Calculated properties

| Compound | Symmetry | Method | Compression modulus [GPa] |
|---|---|---|---|
| cubic ZrRu3B | Pm-3m | PBEsol | 257 |
| orthorhombic Sr2CdP2 | Cmc2_1 | PBEsol | 49 |
| trigonal Mo2Ru3Ni | P3m1 | HSE06 | 299 |
| monoclinic CsRbBi2S4 | C2 | PET-OMat-S (machine-learned potential) | 13 |
| trigonal CaInAlCl6 | P312 | PBEsol | 20 |
| trigonal SrSnSeO6 | P312 | SevenNet-0+D3(BJ) (machine-learned potential) | 97 |
| Nb2WMo | F-43m | r2SCAN | 236 |
| orthorhombic Ga2BP3 | Imm2 | PBEsol | 104 |
| monoclinic K2TlInBr4 | P2/m | MACE-MPA-0 (machine-learned potential) | 16 |
| monoclinic Rb2AuCuSe2 | C2/m | PBEsol | 17 |
| trigonal SrCa2S3 | P-3m1 | PBEsol | 58 |
| trigonal MgZn7S6O2 | P3m1 | SevenNet-l3i5 (machine-learned potential) | 76 |
| trigonal TiPb2O6 | P-31m | PBEsol | 168 |
| Ba3S2Se | P-3m1 | PET-OMat-S (machine-learned potential) | 39 |
| NiGeF6 | R-3 | MACE-MPA-0 (machine-learned potential) | 34 |
| hexagonal V4B2SnGe | P-6m2 | PET-MAD-S 1.6 (machine-learned potential) | 149 |
| hexagonal CaAuAs | P-6m2 | optB88-vdW | 63 |
| orthorhombic B3P2Sb | Imm2 | PBEsol | 144 |
| orthorhombic TiGaSi | Cmcm | HSE06 | 131 |
| orthorhombic CaSnO2 | Pmmn | SevenNet-0 (machine-learned potential) | 29 |
| orthorhombic SnSi5C6 | C222 | PBEsol | 204 |
| monoclinic TaNb3Au | Cm | MACE-MPA-0 (machine-learned potential) | 164 |
| cubic CaAg2In | Fm-3m | r2SCAN | 61 |
| monoclinic Mg2Ge2AsP3 | C2 | PBEsol | 66 |